Computed values

triclinic O₇P₂Te in P1̄ by r2SCAN+rVV10 => minimum phosphorus–oxygen bond distance d_min 1.50 angstrom, minimum tellurium–oxygen bond distance d_min 1.97 angstrom
orthorhombic H₂NO₃RbS in Pbca by DFT-r2SCAN => single-axis rms displacement u_rms (Rb, 0 K) 0.054 angstrom, single-axis rms displacement u_rms (N, 0 K) 0.071 angstrom, single-axis rms displacement u_rms (H, 0 K) 0.138 angstrom, single-axis rms displacement u_rms (S, 0 K) 0.051 angstrom, single-axis rms displacement u_rms (O, 0 K) 0.075 angstrom
tetragonal Cu₄LaP₃ in P4/nmm by DFT-r2SCAN => phonon cutoff energy 46 meV
Co3NiSi8 in Pm-3m, at 600 K by DFT-r2SCAN => 100 × F_cubic/F_harmonic at classical thermal displacements 22, % of heat-carrying phonon scattering from 4ph processes 9, percentage contribution of tunneling to thermal conductivity 5
HgZn2S3 in Fdd2, electrons by r2SCAN with spin–orbit coupling => Seebeck coefficient at room temperature and a carrier concentration of 1e+18 cm⁻³ -258 μV K⁻¹, Seebeck coefficient at room temperature and a carrier concentration of 1e+19 cm⁻³ -98 μV K⁻¹, Seebeck coefficient at room temperature and a carrier concentration of 1e+20 cm⁻³ -27 μV K⁻¹
rhombohedral CdSSeZn in R3m by DFT-r2SCAN => phonon frequency ω of the mode with the highest Raman intensity 162 cm^-1, area percentage of the strongest Raman peak 75, differential Raman cross section per unit volume of the strongest line 500 ×10⁻⁹ per cm per sr, total Raman scattering efficiency 670 ×10⁻⁹ per cm per sr, orientationally averaged clamped-ion permittivity 6.12
monoclinic LaS₃Y in P2₁/m by DFT-r2SCAN (remark: without LO-TO splitting) => ω_max(Γ) 346 cm^-1
BaSrTe2 in P4/mmm, at 300 K by r2SCAN+rVV10 => phonon frequency below which 50% of the heat is carried 51 cm^-1, phonon frequency below which 90% of the heat is carried 80 cm^-1
rhombohedral GeSc₂Se in R3̄m by DFT-r2SCAN => directionally averaged linear thermal expansion coefficient αL at 1000 K 12.5 ppm/°C, directionally averaged linear thermal expansion coefficient αL at 1300 K 12.4 ppm/°C
orthorhombic BiCa₂IrO₈ in Cmmm, conduction-band electrons by r2SCAN with spin–orbit coupling (remark: The undoped crystal's own electrons and holes change the coefficient by 10 μV/K or more up to 10¹⁸ per cm³ at 300 K, up to 10²⁰ at 600 K and up to 10²¹ at 900 K, and the second set's often at heavier doping and lower temperature too. Those values, of which some even have their sign reversed, hang on the gap, and on giving electrons and holes the same relaxation time. r2SCAN usually makes a gap too narrow. HSE06 gives these bands a gap of 1.25 eV) => Seebeck coefficient at 600 K and a carrier concentration of 1e+18 cm⁻³ 238 μV K⁻¹, Seebeck coefficient at 600 K and a carrier concentration of 1e+19 cm⁻³ 116 μV K⁻¹, Seebeck coefficient at 600 K and a carrier concentration of 1e+20 cm⁻³ -334 μV K⁻¹, Seebeck coefficient at 600 K and a carrier concentration of 1e+21 cm⁻³ -193 μV K⁻¹
melilite-type Ge₂OS₆Sr₂Zn, 600 K by DFT-r2SCAN => intragranular κ_lat along the a axis (grain size 100 nm) 0.89 W/m·K, single-grain lattice thermal conductivity κl (b axis, 100 nm grain) 0.89 W/m·K, κL along c in a single 100 nm grain 0.85 W/m·K
CaCO3 in P321 by DFT-r2SCAN => electron Fröhlich coupling constant 6.56, average ħω_LO 50 meV